DFT results

## Ti$_{2}$VNi$_{9}$ [P4/mmm, #123]
r²SCAN results
local magnetic moment on V: 1.10 μB

## Ti2FeCoPt2Al2 [P-4m2]
r²SCAN results
local magnetic moment on Ti: 0.22 μB
local magnetic moment on Fe: -2.06 μB
local magnetic moment on Co: 1.66 μB

## FeCo$_{7}$ [Im-3m, #229]
r²SCAN results
local magnetic moment on Fe: 3.00 μB

## CaCu$_{3}$Ga$_{2}$Ru$_{2}$O$_{12}$ [C2/m, #12]
r²SCAN results
local magnetic moment on Ru: 1.32 μB

## C$_{5}$H$_{9}$N$_{2}$O$_{8}$Yb [C222$_{1}$, #20]
r2SCAN+rVV10 results
local magnetic moment on Yb: 0.94 μB

## Mg$_{3}$Co$_{2}$Ga [Fd-3m, #227]
r²SCAN results
local magnetic moment on Ga: -0.03 μB

## BaCrF$_{4}$ [I4/mcm, #140]
r2SCAN+U results
local magnetic moment on Cr: 3.04 μB

## Ni$_{4}$IrCu$_{4}$ [I4/mmm, #139]
r²SCAN results
local magnetic moment on Ni: 0.49 μB
local magnetic moment on Ir: 0.51 μB

## Mn$_{6}$Ge$_{2}$P [P-62m, #189]
r²SCAN results
local magnetic moment on Ge: -0.18 μB
local magnetic moment on P: -0.15 μB

## UMo13P9 [P-6m2]
r²SCAN results
local magnetic moment on U: 1.92 μB

## Ti4VN [Cmc21]
r²SCAN results
local magnetic moment on V: 1.78 μB

## FeNi$_{12}$Zn$_{3}$ [P4/mmm, #123]
r²SCAN results
local magnetic moment on Fe: 3.14 μB

## CrPt$_{2}$Cu [P4/mmm, #123]
r²SCAN results
local magnetic moment on Cr: 3.17 μB
local magnetic moment on Pt: -0.04 μB

## Pd$_{12}$PtAg$_{3}$ [P4/mmm, #123]
r²SCAN results
local magnetic moment on Pt: 0.49 μB

## CsZnCrSe$_{3}$ [P2$_{1}$/m, #11]
r2SCAN+rVV10 results
local magnetic moment on Cr: 2.95 μB

## Sr$_{2}$PdInO$_{6}$ [P2$_{1}$/c, #14]
r²SCAN results
local magnetic moment on Pd: 0.28 μB